First-principles data

## bilayer of H-WSTe (S-W-Te from the bottom) in AbA CaC stacking, sites labeled bottom to top, uppercase for anions and lowercase for cations
optB86b-vdW results
remark: not checked against measurements; rough, as the gap is nearly or fully closed
valence band maximum with respect to the top-surface vacuum level: -3.261 eV
conduction band minimum relative to the top vacuum level: -3.213 eV

## parallel-stacked bilayer MoSi2N4 (AbBcBbA BcCaCcB), +4% equibiaxial strain, bottom-up stacking notation, uppercase anions
rev-vdW-DF2 results
remark: not checked against measurements
valence band maximum with respect to the top-surface vacuum level: -5.107 eV
conduction band minimum relative to the top vacuum level: -4.341 eV

## parallel bilayer of CdI2-type PbCl2 in AbC AbC stacking, sites labeled bottom to top, uppercase for anions and lowercase for cations
HSE06 on r2SCAN+rVV10 geometries results
remark: not checked against measurements
K-point valence band edge referenced to the upper vacuum level: -7.895 eV
contribution of layer 1 from the bottom to the valence band maximum: 50 %
contribution of layer 2 from the bottom to the valence band maximum: 50 %
E_CBM(Γ) − E_vac (top side): -4.022 eV
projected weight of the lowest-energy conduction band state on layer 1 from the bottom: 50 %
projected weight of the lowest-energy conduction band state on layer 2 from the bottom: 50 %

## α-In2Se3-structured Al2Te3 single layer, optimized from a polar initial structure, lower metal tetrahedrally and upper metal octahedrally coordinated
LDA results
remark: not checked against measurements
valence band maximum with respect to the top-surface vacuum level: -5.698 eV
conduction band minimum relative to the top vacuum level: -4.897 eV

## AbbA CaB-stacked ZrSSe/GaSe heterobilayer with ZrSSe on top, ordered S-Zr-Se from the bottom, registry given bottom first, anions in caps, strained to a shared lattice constant a
HSE06 on r2SCAN+rVV10 geometries results
remark: not checked against measurements
VBM relative to the vacuum level above (at 0.18 of the way from Γ to K): -6.289 eV
contribution of layer 1 from the bottom to the valence band maximum: 90 %
contribution of layer 2 from the bottom to the valence band maximum: 10 %
conduction band minimum at M relative to the top vacuum level: -5.027 eV
projected weight of the lowest-energy conduction band state on layer 1 from the bottom: 1 %
projected weight of the lowest-energy conduction band state on layer 2 from the bottom: 99 %

## bilayer of BiTeBr (Br-Bi-Te from the bottom) on BiTeBr (Te-Bi-Br from the bottom) in AbC BcA stacking, sites labeled bottom to top, uppercase for anions and lowercase for cations
optB86b-vdW results
remark: not checked against measurements
valence band maximum with respect to the top-surface vacuum level: -5.781 eV
conduction band minimum relative to the top vacuum level: -4.228 eV

## van der Waals bilayer of WSSe in AbA BcB registry with the Se sides of its two Se-W-S layers facing each other, P = 8 GPa along the layer normal, ABC notation starting at the bottom, uppercase for anion sites
rev-vdW-DF2 with spin-orbit coupling results
remark: not checked against measurements
vacuum-aligned VBM at Γ (upper-side vacuum): -5.588 eV
contribution of layer 1 from the bottom to the valence band maximum: 43 %
contribution of layer 2 from the bottom to the valence band maximum: 57 %
CBM energy at 0.55 of the distance from Γ to K, referenced to the top-surface vacuum level: -4.589 eV
projected weight of the lowest-energy conduction band state on layer 1 from the bottom: 68 %
projected weight of the lowest-energy conduction band state on layer 2 from the bottom: 32 %

## parallel-stacked CdCl2 (top)/HfSe2 (bottom) bilayer in the AbC AbC configuration, registry given bottom first, anions in caps, strained to a shared lattice constant a
r2SCAN+rVV10 results
remark: not checked against measurements
vacuum-aligned VBM at Γ (upper-side vacuum): -5.900 eV
contribution of layer 1 from the bottom to the valence band maximum: 100 %
contribution of layer 2 from the bottom to the valence band maximum: 0.00 %
conduction band minimum at M relative to the top vacuum level: -4.895 eV
projected weight of the lowest-energy conduction band state on layer 1 from the bottom: 100 %
projected weight of the lowest-energy conduction band state on layer 2 from the bottom: 0.00 %